According to RPBE, wurtzite gallium antimonide (space group #186) (remark: doubtful) has an elastic constant C44 of 23.32 GPa, a Poisson's ratio (Hill average) of 0.241, a Vickers hardness (empirical estimate) of 3.991 GPa, a longitudinal speed of sound in a polycrystal of 3.919 km/s, a transverse speed of sound in a polycrystal of 2.289 km/s and an elastic Debye temperature of 239.3 K. Measurements on GaSb (F-43m) find a Knoop hardness of 448 kgf/mm² (single crystal), a longitudinal speed of sound of 4.3 km/s, a transverse speed of sound of 2.52 km/s and a Debye temperature of 265 K. Measurements on GaSb (zincblende, F-43m) find a Poisson's ratio of 0.31.
According to GGA-PBEsol, WCu (space group R-3m) has a density of 14.75 g/cm³, a mean distance to the nearest neighbour of 2.678 Å, a lattice constant a of 2.678 Å, a lattice constant c of 13.45 Å and a mean distance from the W site to its 12 nearest neighbours of 2.701 Å.